DFT results

| compound | system | method | remark | Zr 3d5/2 XPS binding energy on the vacuum scale with single-line experimental calibration [eV] |
|---|---|---|---|---|
| hydroxylated monoclinic ZrO<sub>2</sub>(001) surface (7.5 bridging OH/nm²) | surface Zr atom (bonded to 6 O; 1.2 Å below the surface's top heavy atom; one of 4 alike) | r2SCAN ΔSCF on r2SCAN+rVV10 geometries | its lab check passed, but had no case like this; its calibration, in a metal, may not carry over; less sure for a transition metal in a compound | 186.58 |